Calculated properties

When the reaction SiH3N(CH3)2* → SiH2N(CH3)2* + H* on Si-terminated CoSi2(111) precovered with 9.0 Cl per nm² (1.12 nm² cell) is calculated with RPBE//rev-vdW-DF2 (remark: the surface itself rearranges; the layer rearranges into a higher form than its reference, and a lower one may exist; may include a further rebuilding of the surface; the reactant is unbound in this method, so this means little), the activation barrier relative to the adsorbed reactant is 1.95 eV. We ran r2SCAN on an O atom (neighbours Zn at 1.97 Å (which has 4 O), Zn at 2.02 Å (4 O), In at 2.15 Å (5 O), In at 2.32 Å (5 O)) in a-InZnO (In:Zn = 1:1) (melt-quench model no. 5, without defects) (remark: not checked against measurements; a learned potential made the glass) and found that its initial-state ΔBE(O 1s) vs. the O mean in the defect-free film is 0.17 eV. When an Y–C defect pair (Y_Al–C_Al) in corundum (alumina) (charge +1, atom: C with 3 O at 1.30 Å and 1 Y at 3.12 Å, part of the defect) is calculated with r²SCAN ΔSCF (remark: such values missed their lab check), the C 1s initial-state CLS vs. C_Al (q = +1) is 0.06 eV. When the reaction MoCp2Cl2* + Al* → MoCp2Cl* + AlCl* on Mo(110) is calculated with harmonic transition-state theory on RPBE//rev-vdW-DF2 (remark: an adsorbate's ring lies on the surface, and has nearly left its metal; further bonds break past the saddle), the log10 of the reverse rate constant in s⁻¹ at 300 °C, per site at unit coverages is -12.8. When a Si atom (bonded to 4 O at 1.60 to 1.62 Å; bonded to the added O; 0.3 Å into the Si from the interface) at interstitial O (charge 0; 0.1 Å into the Si from the interface) in a stack of SiO₂/Si(001) stack compressed biaxially by 1.5% is calculated with r²SCAN ΔSCF on HSE06 geometries (remark: atoms' shifts narrowly missed their lab check; one small model of the interface; the frozen core made Si's shifts 12% too large in test molecules), the Si 2p core-level shift relative to the same atom in the defect-free structure is 0.97 eV. When a Si–Si defect pair (Si_Hf–Si_Hf) in m-hafnium oxide (total magnetic moment 0 μB for q = 0 and 1 μB for q = -1) is calculated with DD-r²SCAN (remark: one charge is never the lowest (negative U); such values missed their lab check), the Franck–Condon shift dFC in charge state 0, from the geometry of charge state -1 is 2.56 eV. When the reaction Al(N(CH3)2)3* + ZrCp2Cl2* → Al(N(CH3)2)3Cl* + ZrCp2Cl* on Al-terminated D023-ZrAl3(110) is calculated with RPBE//rev-vdW-DF2 (remark: this method puts whole depositions too far uphill), the ΔE_rxn (species adsorbed separately) is 0.32 eV. When Ar migration by the interstitial mechanism in TiSi2 (Cmcm) (on the way Ar takes a site of Si and pushes that atom out, in the fastest direction, along [001], under 1 bar of Ar, as if the solution stayed dilute and no compound formed) is calculated with PBEsol + harmonic transition-state theory on rescaled r²SCAN geometries and vibrations (remark: not checked against measurements; the lowest interstitial has a host atom off its site, which may take a high barrier to reach; the small cell strains the interstitial, raising its energy; the small cell strains the saddle, raising its energy; the barrier within one plane is at rougher settings; one saddle of the network is mostly a move of host atoms, with an assumed prefactor; one hop wasn't confirmed by a DFT saddle, so a barrier may be higher; a lower path may have been missed; reaching this path from the most stable site may cost more), the log10 permeability in atoms/(m·s) at 100 °C is -141.5, the log10 permeability in atoms/(m·s) at 400 °C is -71.8 and the log10 permeability in atoms/(m·s) at 800 °C is -39.4.